Calculated properties

G0W0@ωB97X-D3(BJ)//ωB97X-D3(BJ) predicts that gaseous Mg(iPr-amd)2 (name: bis(N,N'-diisopropylacetamidinato)magnesium) has a binding energy of occupied level 1 counted down from the HOMO, degenerate levels counted once of 7.3 eV.
r2SCAN+rVV10 gives CoCp2 adsorbed on bare NiSi(010), in the setting Pnma, whose b is the shortest axis (coverage 0.89 per nm², intact) (remark: not checked against measurements; partly dissociated, with a bond stretched by over 18%; the thin slab distorts; the surface is metastable, as it has a lower form; a bond of the surface opens) an adsorption energy E_ads (negative = exothermic) of -2.27 eV.
r2SCAN predicts that the recoil ejection of F from the surface of clean MgO(100) after replacing O with 2 F at 2.8 nm⁻² (kick along the outward normal to the F atom, which has 4 F-Mg bonds to the surface and lies 2.01 Å below the highest atom, 1.41 nm² cell at 0 K) (remark: on a coarse k-mesh that may miss the band edges) has a computed slab band gap before the recoil of 4.37 eV.
rev-vdW-DF2 gives the reaction HCOOH* → HCOO* + H* on Ru(0001) precovered with 1.3 chd per nm² (1.59 nm² cell, chd: 1,3-cyclohexadiene) (remark: the search may have missed a lower arrangement of the layer) a dTS(O-H), breaking bond of 1.34 angstrom, a ν‡ (magnitude of the imaginary frequency, fixed slab) of 1042 1/cm, a Bader charge on the adsorbate in the transition state (net) of -0.41 e and a ZPE correction to Ea,fwd of -0.17 eV.
LAK on r2SCAN geometries gives an O atom (bonded to 3 Ga; 3.63 Å from the defect) at an O vacancy holding two H (charge 0; as two H on metals; the missing O was bonded to 3 Ga; nearest metals Ga at 1.9 Å, Ga at 2.2 Å, Ga at 2.6 Å, Ga at 2.7 Å and Ga at 2.9 Å) in a-Ga₂O₃ (remark: such values missed their lab check; a learned potential made the glass) a nuclear quadrupole coupling constant C_Q of ¹⁷O of 5.06 MHz.
PBEsol on HSE06 geometries gives the complex formed by Hf incorporated on the Ge sublattice and H at an interstitial site in alpha-quartz GeO₂ (P3₁21, No. 152) (charge 0, spin 1/2, about C1 symmetry, nucleus: O with 2 Ge at 1.73 to 1.80 Å, 1.8 Å from the atom with the most spin) (remark: this charge is never the stable one) an isotropic ¹⁷O hyperfine constant A_iso of -88.8 MHz, a ¹⁷O anisotropic HFCC A_aniso (A∥ = A_iso + 2A_aniso) of -22.9 MHz, a CQ(¹⁷O) of -6.55 MHz and a spin-up minus spin-down electron count in the atom's Voronoi cell of 0.148 electrons.
DD-PBE0 gives Cl on O's site in amorphous In-Zn oxide (In:Zn = 2:1) (remark: a learned potential made the glass; not checked against measurements; the sites that gave a value needn't be typical; some of the neutral vacancies are shallow in r2SCAN, and may ionise in a larger cell) a standard deviation over sites of the Fermi level, counted upwards from the conduction band minimum, at which the ion takes two electrons and parts into a neutral O vacancy and a distant ion (charge +1) of 0.16 eV.
HSE06 predicts that the complex formed by Cu incorporated on the Zn sublattice and N incorporated on the O sublattice in B4 ZnO (charge +3, spin 1/2, about Cs symmetry, nucleus: O with 4 Zn at 1.89 to 1.99 Å, 4.05 Å from the atom with the most spin) (remark: may be spin-contaminated) has a ¹⁷O HFC principal value Aii (lowest in magnitude) of -0.95 MHz, a ¹⁷O principal hyperfine coupling constant (middle by magnitude) of -0.96 MHz, a ¹⁷O principal hyperfine coupling constant (largest in magnitude) of -3.57 MHz and a core-polarization contribution to the ¹⁷O isotropic hyperfine coupling constant of 0.51 MHz.